1T-VTe$_{2}$, nanosheet, 2 layers by PBE → density of states within about 0.2 eV of the Fermi level 0.659 states/eV per atom, spin polarisation near the Fermi level -7.11 %, largest spin moment on one atom 0.656 μB
rutile VO$_{2}$, (001) slab, 7.0 Å film by PBEsol → density of states within about 0.2 eV of the Fermi level 0.472 states/eV per atom, spin polarisation near the Fermi level 81.25 %, largest spin moment on one atom 0.916 μB
Ta$_{3}$CN$_{2}$ (Amm2, orthorhombic), (010) slab, 9.2 Å film by PBEsol → density of states within about 0.2 eV of the Fermi level 0.487 states/eV per atom
α-Hf, (0001) slab, 17.7 Å film by PBE → density of states within about 0.2 eV of the Fermi level 1.057 states/eV per atom
ordered Hf$_{0.5}$Ti$_{0.5}$Ge (Amm2, orthorhombic) by LDA → density of states within about 0.2 eV of the Fermi level 0.440 states/eV per atom, mean Fermi velocity 3.895 10⁵ m/s
TiSSe (P3m1, trigonal), nanosheet, 4 layers by PBEsol → density of states within about 0.2 eV of the Fermi level 0.254 states/eV per atom
fluorite-type NiSi$_{2}$, (111) slab, 9.4 Å film by WC → density of states within about 0.2 eV of the Fermi level 0.350 states/eV per atom
PtTiSi$_{2}$ (Pmn2$_{1}$, orthorhombic), (100) slab, 8.0 Å film by PBEsol → density of states within about 0.2 eV of the Fermi level 0.515 states/eV per atom
MnPBr (Pca2$_{1}$, orthorhombic), (100) slab, 5.8 Å film by PBE (remark: not the ground state; doubtful) → density of states within about 0.2 eV of the Fermi level 0.427 states/eV per atom, spin polarisation near the Fermi level -5.68 %
PdNiLi$_{4}$As$_{4}$ (C2/m, monoclinic), (100) slab, 6.3 Å film by PW91 → density of states within about 0.2 eV of the Fermi level 0.207 states/eV per atom
AlP, (110) film, about 10 Å thick, with Sb for the outermost P by PBE → density of states within about 0.2 eV of the Fermi level 0.094 states/eV per atom
Pd$_{3}$Ti$_{2}$ (Cmcm, orthorhombic) by PBEsol → density of states within about 0.2 eV of the Fermi level 0.827 states/eV per atom
beta-ZrSi (Cmcm, orthorhombic), (010) slab, 19.9 Å film by WC → density of states within about 0.2 eV of the Fermi level 0.582 states/eV per atom
Pt2Si (P-62m), (10-10) surface, 22.5 Å film by r2SCAN → density of states within about 0.2 eV of the Fermi level 0.228 states/eV per atom
WTaSi$_{4}$ (Cmmm, orthorhombic), (010) slab, 4.0 Å film by PBEsol → density of states within about 0.2 eV of the Fermi level 1.010 states/eV per atom
NbW2 (I4/mmm), (001) surface, 14.5 Å film by PBE → density of states within about 0.2 eV of the Fermi level 1.184 states/eV per atom
L12 AlFe3 (Pm-3m), (111) surface, 10.4 Å film by LDA → density of states within about 0.2 eV of the Fermi level 0.838 states/eV per atom, spin polarisation near the Fermi level -47.07 %, largest spin moment on one atom 2.523 μB
Ti$_{2}$ZrN$_{3}$ (Immm, orthorhombic) by LDA → density of states within about 0.2 eV of the Fermi level 0.418 states/eV per atom
WGeSi (I4mm, tetragonal) by PBEsol → density of states within about 0.2 eV of the Fermi level 0.159 states/eV per atom, mean Fermi velocity 4.954 10⁵ m/s, shear modulus (Hill average) 169.6 GPa, Young's modulus (Hill average) 403.6 GPa, elastic constant C11 391.4 GPa, elastic constant C12 140.6 GPa
Ru$_{2}$NbTi (P4/mmm, tetragonal), (110) slab, 6.5 Å film by AM05 (remark: doubtful) → density of states within about 0.2 eV of the Fermi level 0.765 states/eV per atom
Nb$_{2}$TaN$_{3}$ (Amm2, orthorhombic), (010) slab, 4.4 Å film by PBE → density of states within about 0.2 eV of the Fermi level 0.992 states/eV per atom
Ag (R-3m), (0001) surface, 14.2 Å film by PBE → density of states within about 0.2 eV of the Fermi level 0.289 states/eV per atom
CoFe$_{3}$ (Pmma, orthorhombic), (100) slab, 5.9 Å film by PBEsol → density of states within about 0.2 eV of the Fermi level 0.906 states/eV per atom, spin polarisation near the Fermi level -48.28 %, largest spin moment on one atom 2.715 μB
ZrPtSe3Te (Cm) by rev-vdW-DF2 → density of states within about 0.2 eV of the Fermi level 0.260 states/eV per atom
rock-salt LaP by PBE (remark: doubtful) → density of states within about 0.2 eV of the Fermi level 0.118 states/eV per atom
Al$_{2}$Sn (P6$_{2}$22, hexagonal), (11$\bar{2}$0) slab, 11.2 Å film by r2SCAN+SOC (remark: doubtful) → density of states within about 0.2 eV of the Fermi level 0.402 states/eV per atom
TaN, slab model of the (11$\bar{2}$0) surface, about 7 Å thick, with W for the outermost Ta by r2SCAN → density of states within about 0.2 eV of the Fermi level 0.503 states/eV per atom
NbMo2 (P-3m1), (10-10) surface, 11.6 Å film by PBEsol → density of states within about 0.2 eV of the Fermi level 0.765 states/eV per atom
AgAu (Pmmn, orthorhombic), (010) slab, 12.1 Å film by PBE+D3(BJ) → density of states within about 0.2 eV of the Fermi level 0.320 states/eV per atom
C40 TaGe$_{2}$, (0001) slab, 11.2 Å film by PBEsol (remark: doubtful: the cell's symmetry or starting geometry may have kept it from a lower structure) → density of states within about 0.2 eV of the Fermi level 0.707 states/eV per atom
NiSi$_{2}$P$_{3}$, slab model of the (010) surface, about 11 Å thick (on the ordered crystal's own axes), with As for the outermost P by rev-vdW-DF2 → density of states within about 0.2 eV of the Fermi level 0.420 states/eV per atom
AlRu$_{2}$Ta (P4/mmm, tetragonal) by PBE (remark: doubtful) → density of states within about 0.2 eV of the Fermi level 0.232 states/eV per atom